Computed values

Q: What does HSE06 on r2SCAN geometries give for an In atom (neighbours O at 2.07, 2.10, 2.10 and 2.44 Å; H at 1.80 Å; nearest metal Ga at 3.05 Å; 1.8 Å from the defect) at interstitial H (charge -1; as H on metal; nearest metals In at 1.8 Å, Ga at 3.0 Å, Ga at 3.0 Å, In at 3.0 Å and Zn at 3.1 Å) in a-InGaZnO4 at a low density of 4.75 g/cm³ (remark: such values missed their lab check, which had only other elements; a learned potential made the glass; usually not the lowest form at this charge)?
A: The indium-115 quadrupolar coupling C_Q is 299 MHz and the electric-field-gradient (EFG) asymmetry η is 0.35.